DFT results

With r2SCAN, we obtain for P_Ni at the (110) twin boundary of MnP-type NiSi (substituting on the most compressed Ni site, one solute atom per 0.68 nm²) (remark: not checked against measurements) a ΔE_seg from a substitutional site in bulk NiSi (negative = attractive) of -0.05 eV.